DD-PBE0 on HSE06 geometries run on MgO (space group Fm-3m), Fe on Mg's site, charge 0, spin 2, about C2h symmetry, nucleus: Mg with 6 O at 2.06 to 2.11 Å, 4.21 Å from the atom with the most spin, mean of 4 alike finished: ²⁵Mg nuclear quadrupole coupling constant = -1.27 MHz, integrated spin magnetization in the atom's Voronoi volume = 0.003 electrons
PBEsol on HSE06 geometries run on 4H-SiC, (Mg_Si–Si_C) defect complex, 4H polytype, charge +1, spin 1/2, on the hexagonal site of Si and the quasi-cubic site of C, about Cs symmetry, nucleus: Mg with 6 C at 1.97 to 2.59 Å and 5 Si at 2.32 to 2.54 Å, part of the defect, 2.46 Å from the atom with the most spin (remark: this charge is never the stable one) finished: ²⁵Mg nuclear quadrupole coupling constant = -9.91 MHz, integrated spin magnetization in the atom's Voronoi volume = 0.005 electrons
r2SCAN on HSE06 geometries run on m-HfO2, (Mg_Hf–Y_Hf) defect complex, charge 0, spin 1/2, about C1 symmetry, nucleus: Mg with 6 O at 1.98 to 2.30 Å, part of the defect, 2.3 Å from the atom with the most spin (remark: the sign means little, as η is near 1) finished: ²⁵Mg nuclear quadrupole coupling constant = -4.67 MHz